{"formula": "interfacial Si diffusion step in Si(110)/SiO2 (model D, path Si³⁺-O-Si⁴⁺, across #7, Si-O-Si = 127°)", "xc": "PET-MAD (a learned potential)", "energy change in the hop [eV]": -0.00427, "migration barrier [eV]": 0.465}
{"formula": "B hopping along O-Si³⁺-O in amorphous SiO2 with an oxygen vacancy (around 1: Si-O-Si 115° and 127°)", "xc": "r2SCAN (VASP, on a learned potential's structure)", "energy change in the hop [eV]": 0.739, "migration barrier [eV]": 3.86}
{"formula": "interfacial N hop in Si(001)/SiO2 (model B, O-Si⁴⁺-O route around site 11, ∠Si-O-Si 138°/134°)", "xc": "PET-MAD (a learned potential)", "energy change in the hop [eV]": 0.459, "migration barrier [eV]": 1.86}
{"formula": "P migration in the +1 charge state along the Si⁰–Si²⁺–O path at the Si(110)/SiO2 interface under +1.5% strain (model A, entry 40, Si–Si distance 2.33 Å, Si–O–Si angle 145°)", "xc": "HSE06 hybrid DFT", "energy change in the hop [eV]": 0.986, "migration barrier [eV]": 1.26}
{"formula": "single carbon atom migrating along the O–Si⁴⁺–O linkage around site 8 (Si–O–Si angles 129° and 153°) at the model A Si(110)–SiO2 interface subjected to +5.2% strain", "xc": "PET-MAD (a learned potential)", "energy change in the hop [eV]": -0.710, "migration barrier [eV]": 1.63}
{"formula": "Se migrating via a 130° Si⁴⁺-O-Si⁴⁺ linkage (across linkage 16) in model B of the amorphous SiO2 network strained by -2.1%", "xc": "r2SCAN (VASP, relaxed)", "energy change in the hop [eV]": 0.064, "migration barrier [eV]": 0.995}
{"formula": "Tl hopping along O-Si⁴⁺-O at a thick Si(001)/SiO2 interface, model C (around 30: Si-O-Si 162° and 138°)", "xc": "PET-MAD (a learned potential)", "energy change in the hop [eV]": -2.76, "migration barrier [eV]": 0.0115}